DFT results

formula	case	functional	elastic strain energy [meV per atom]	⟨σ∥⟩ (tension positive) [GPa]
low quartz (silicon dioxide)	+1% (0001) biaxial strain	non-SCC DFTB (tight binding)	0.572	0.731